Simulation summary

[band alignment in G0W0 (on r2SCAN's bands)] cubic PbTiO3, (100) facet (remark: about 0.8 eV less on a face of like energy; the crystal distorts in a learned potential): barrier for electrons from silicon by G0W0 at the most stable face = 1.46 eV